Computed values

rSCAN predicts that tetragonal ordered Hf0.25Zr0.75O2 in P-4m2, No. 115 (under biaxial strain of -2.4% in the (001) plane) (remark: doubtful) has a mh* (harmonic average over directions) of 1.191 m_0.
LDA predicts that monoclinic HfZrTiSiO8 in P2, No. 3 (under biaxial strain of +2% in the (100) plane) (remark: doubtful) has a mh* (harmonic average over directions) of 3.155 m_0.
LDA gives tetragonal Sn3ZnO4 in P4mm, No. 99 a mh* (harmonic average over directions) of 0.438 m_0.
MS2 gives monoclinic HfPtS4 in P2/m, No. 10 (under biaxial strain of -1.5% in the (100) plane) a mh* (harmonic average over directions) of 0.631 m_0.
PBEsol gives Zr3Si3N8 in Pm (remark: doubtful) a mh* (harmonic average over directions) of 1.462 m_0.
PBE predicts that monoclinic YAlO3 in Cm, No. 8 (remark: doubtful) has a mh* (harmonic average over directions) of 1.026 m_0.
rev-vdW-DF2 predicts that monoclinic ZrBr4 in P2/c, No. 13 (keeping the ZrCl4 lattice) has a mh* (harmonic average over directions) of 0.668 m_0.
PBEsol+D3(BJ) gives monoclinic Zn2GaAl3O8 in Cm, No. 8 (+1.5% biaxial (001) strain at constant perpendicular cell length) a mh* (harmonic average over directions) of 1.499 m_0.